Simulation summary

| crystal | space group | method | electron effective mass [m_e] |
|---|---|---|---|
| trigonal BaMg2Cl6 | P-31m, no. 162 | r2SCAN+rVV10 | 0.45 |